When BaSrTi2N4 (space group P4mm) is calculated with r2SCAN, the mean phonon frequency (Ba) is 108 cm-1, the mean phonon frequency (Sr) is 115 cm-1, the mean phonon frequency (Ti) is 334 cm-1 and the mean phonon frequency (N) is 450 cm-1.

When cation-ordered rock-salt trilithium niobate is calculated with r2SCAN, the mean phonon frequency (Li) is 353 cm-1, the mean phonon frequency (Nb) is 257 cm-1 and the mean phonon frequency (O) is 433 cm-1.

When Tl$_2$HgGeTe$_4$ (space group I-42m, tetragonal) is calculated with r2SCAN+rVV10, the mean phonon frequency (Tl) is 38 cm-1, the mean phonon frequency (Hg) is 57 cm-1, the mean phonon frequency (Ge) is 173 cm-1 and the mean phonon frequency (Te) is 90 cm-1.

When Hf2SeS3 (space group P-3m1) is calculated with r2SCAN+rVV10, the mean phonon frequency (Hf) is 111 cm-1, the mean phonon frequency (Se) is 161 cm-1 and the mean phonon frequency (S) is 262 cm-1.

When Ba$_5$OS$_4$ (space group I4, tetragonal) is calculated with r2SCAN+rVV10, the mean phonon frequency (Ba) is 88 cm-1, the mean phonon frequency (O) is 199 cm-1 and the mean phonon frequency (S) is 183 cm-1.

When half-Heusler YAuSn is calculated with r2SCAN, the mean phonon frequency (Y) is 153 cm-1, the mean phonon frequency (Au) is 90 cm-1 and the mean phonon frequency (Sn) is 122 cm-1.

When Cu6InO8 (space group Fm-3m) is calculated with r2SCAN, the mean phonon frequency (Cu) is 231 cm-1, the mean phonon frequency (In) is 169 cm-1 and the mean phonon frequency (O) is 451 cm-1.

When Tl$_2$Ti(IO$_3$)$_6$ (space group R-3, rhombohedral) is calculated with r2SCAN, the mean phonon frequency (Tl) is 43 cm-1, the mean phonon frequency (Ti) is 300 cm-1, the mean phonon frequency (I) is 190 cm-1 and the mean phonon frequency (O) is 397 cm-1.

We ran r2SCAN+rVV10 on CsTl2CdCl5 (space group I4/mcm) and found that its mean phonon frequency (Cs) is 58 cm-1, its mean phonon frequency (Tl) is 41 cm-1, its mean phonon frequency (Cd) is 105 cm-1 and its mean phonon frequency (Cl) is 132 cm-1.

We ran r2SCAN+rVV10 on the lithium barium arsenide LiBaAs (space group P-6m2, hexagonal) and found that its mean phonon frequency (Li) is 341 cm-1, its mean phonon frequency (Ba) is 80 cm-1 and its mean phonon frequency (As) is 116 cm-1.

We ran r2SCAN+rVV10 on AgGaSiSe$_4$ (space group I-4, tetragonal) and found that its mean phonon frequency (Ag) is 79 cm-1, its mean phonon frequency (Ga) is 171 cm-1, its mean phonon frequency (Si) is 363 cm-1 and its mean phonon frequency (Se) is 153 cm-1.

When the sodium ruthenium hydride Na$_4$RuH$_6$ (space group R-3c, rhombohedral) is calculated with r2SCAN, the mean phonon frequency (Na) is 165 cm-1, the mean phonon frequency (Ru) is 170 cm-1 and the mean phonon frequency (H) is 987 cm-1.